Calculated properties

When a neutral Au vacancy defect in L21 AlAu2Mn (supercell size: 32 atoms, reference: pure elements) is calculated with GGA-PBEsol (remark: doubtful: it includes the strain energy of another functional's geometry), the formation enthalpy is 1.58 eV. When a neutral Te vacancy (6-fold site) in a sheet of Sb4S3SeTe2 (20-atom cell, from the pure elements) is calculated with MACE-MPA-0 (machine-learned potential), the formation enthalpy is 1.14 eV.